We ran HSE06 hybrid DFT on ordered Cs0.75Rb1.25S in Pm (remark: without LO-TO splitting) and found that its highest-frequency Γ mode without LO–TO splitting is 182 cm^-1.

When HfWSi in Pnma is calculated with DFT (PBEsol), the formation enthalpy is -0.67 eV per atom.

When KHBr2 in C2/c is calculated with r2SCAN meta-GGA, the mean first-shell distance at the Br site is 1.704 Å.

We ran r2SCAN meta-GGA on L12 NiPt3 and found that its average volume per atom is 14.3 Å³ per atom.

We ran PET-OMat-S (machine-learned potential) on Ti2BN in Cmcm (+1.5% shear strain between [100] and [010]) and found that its total energy per atom referenced to zero strain is 0.928 meV per atom and its shear stress is 2.030 GPa.

When ordered Mg0.25Hg0.75Se in I-42m is calculated with r2SCANh+SOC, the computed lowest direct bandgap is 0.682 eV.

We ran DFT (PBEsol) on SiP in I4mm and found that its room-temperature resistivity is 4.2 micro-ohm cm.

When ScPdIn in Cmcm is calculated with WC, the mean density of states in a window of roughly ±0.2 eV centred on EF is 0.505 states/eV per atom.

We ran r2SCAN meta-GGA on ordered Hg0.75Zn0.25S0.25Te0.75 in R3m (+2.4% (11-20) biaxial strain) and found that its total energy per atom referenced to zero strain is 7.498 meV per atom and its average in-plane stress (σxx + σyy)/2 (tensile > 0) is 1.612 GPa.

We ran r2SCAN-L on MgCd2S2Se in Imm2 (P = 1 GPa) and found that its average volume per atom is 25.2 Å³ per atom.

When Ni2Ga2Al in P-3m1 (+1% (0001) biaxial strain) is calculated with SOGGA (remark: doubtful), the total energy per atom referenced to zero strain is 2.459 meV per atom.

We ran r2SCAN meta-GGA on ordered SnCdSe0.5Te1.5 in Pm and found that its hole effective mass (harmonic mean over directions) is 0.539 mₑ and its highest phonon frequency at q = 0 for the cell used in the calculation is 170.8 cm^-1.